| Formula | Space group | Functional | E_form [eV per atom] |
|---|---|---|---|
| SrCaIn2Al2Te8 | P422 | HSE06 hybrid DFT | -0.92 |
| Au3Si2Y | #191 | DFT-LDA | -0.31 |